Simulation summary

copper molybdate in P2$_1$/c, temperature: 300
functional: Boltzmann equation in r2SCAN+U
mean width of the phonons, as a share of their frequency, in r2SCAN+U at 300 K: 5.8 %
share of the lattice thermal conductivity that is tunnelling between modes in r2SCAN+U at 300 K: 48 %